Simulation summary

Task: estimate the PBEsol on HSE06 geometries result for a pair made of Ge incorporated on the Zr sublattice and Sr incorporated on the Zr sublattice (Ge_Zr–Sr_Zr) in m-zirconia (charge -1, spin 1/2, about C1 symmetry, nucleus: Zr with 7 O at 2.00 to 2.36 Å, 2.15 Å from the atom with the most spin) (remark: this charge is never the stable one; the isotropic part lacks core polarization).
Answer: axial ⁹¹Zr hyperfine coupling b (A∥ = a + 2b) -0.56 MHz